{"compound": "monoclinic Al8Pt4WRu", "space_group": "C2/m, monoclinic", "method": "r2SCAN", "mean separation ⟨d⟩ between ruthenium and its 14 closest neighbors [Å]": 2.775, "mean separation ⟨d⟩ between tungsten and its 14 closest neighbors [Å]": 2.810}